First-principles data

r²SCAN run on Pt14PdRu in P4/mmm, no. 123 finished: states at the Fermi level = 1.55 per eV per atom
r²SCAN run on La3TeO7 in Cmcm finished: states at the Fermi level = 0.11 per eV per atom